Calculated properties

tetragonal Sn4Au3CuBa2 (space group P-4m2, no. 115) was studied in r²SCAN, where its resistivity times mean free path along worst axis equals 29.3 ×10⁻¹⁶ Ω m².
Au6Ga2Ge (space group C2/m) was studied in r²SCAN, where its resistivity times mean free path along worst axis equals 14.5 ×10⁻¹⁶ Ω m².
Within r²SCAN, Ti2Nb5Rh (space group Pbam) is found to have a resistivity times mean free path along worst axis of 15.2 ×10⁻¹⁶ Ω m².
Within r²SCAN, La2Rh4PdSb3 (space group P-4m2) is found to have a resistivity times mean free path along worst axis of 52.5 ×10⁻¹⁶ Ω m².
Within r²SCAN, tetragonal Al4PdRh3 (space group P4/mmm, no. 123) is found to have a resistivity times mean free path along worst axis of 17.3 ×10⁻¹⁶ Ω m².
orthorhombic Ga2PtY (space group Cmcm, no. 63) was studied in r²SCAN, where its resistivity times mean free path along worst axis equals 20.8 ×10⁻¹⁶ Ω m².
Within r2SCAN+rVV10, monoclinic SnLa4PS2 (space group P2/m, no. 10) is found to have a resistivity times mean free path along worst axis of 30.4 ×10⁻¹⁶ Ω m².
Within r²SCAN, tetragonal Ni9Hf2Sc (space group P4/mmm, no. 123) is found to have a resistivity times mean free path along worst axis of 25.2 ×10⁻¹⁶ Ω m² and a spin polarisation of current of 0.0 %.